First-principles data

rutile TiO2 [P42/mnm], interstitial F / r2SCAN with HSE06 band edges (remark: a lower state may be missing; the guest may have taken a host atom's site) / highest stable charge: 1 e
zinc-blende AlP [F-43m], S on P's site / r2SCAN with HSE06 band edges (remark: a further charge may be stable; this method missed its lab check) / highest stable charge: 1 e / lowest stable charge: 0.00 e
tetragonal ZrO2, Mn-on-Zr substitution / HSE06 (remark: a charge may not be stable; a further charge may be stable; this method missed its lab check) / highest stable charge: 3 e / lowest stable charge: -2 e
rhombohedral MoS2, P-on-S substitution, on the 3a site with 3 Mo neighbours at a mean 2.40 Å / DD-RSH-CAM (remark: this method missed its lab check) / highest stable charge: 0.00 e / lowest stable charge: -1 e